Calculated properties

r2SCAN+rVV10 run on Cl2 on clean Si0.5Ge0.5(100)-p(2×2) with buckled dimers, coverage 0.82 per nm², reacted: split into 2 × Cl (on Si), 1 Cl-Cl bond opened (remark: one random arrangement of the alloy) finished: nonlocal dispersion term of the adsorption energy = -0.17 eV